Computed values

ferroelectric Pca2_1 Hf0.5Zr0.5O2(001) film sandwiched between W(110) electrodes under short-circuit conditions, 8 cation planes thick, ordered alloy, bcc W strained to fit the film, abrupt single-domain model, polarization counted from cubic fluorite, with Ta in place of all the outermost cations and 1/2 O added for each outermost cation at its top interface, polarized away from the top interface, at the interface that the polarization points toward by r²SCAN+rVV10 (remark: not checked against measurements) → O(film)–W(electrode) contacts per unit interface area 8.8 per nm², d_min(O_film–W_electrode) 2.02 Å, average contact length d_avg from oxygen in the film to tungsten in the electrode 2.09 Å, Zr(film)–W(electrode) contacts per unit interface area 15.1 per nm², d_min(Zr_film–W_electrode) 2.83 Å, average contact length d_avg from zirconium in the film to tungsten in the electrode 3.27 Å